a (010)-oriented BeCd₂SeTe₂ surface (Imm2) (6.4 Å film) was studied in HSE06, where its theoretical minimum direct energy gap equals 1.925 eV.
AlAu₃NiPd₃ (C2/c) was studied in r2SCAN, where its average bond length from Pd to its 12 closest atoms equals 2.787 Å and its average bond length from Ni to its 12 closest atoms equals 2.778 Å.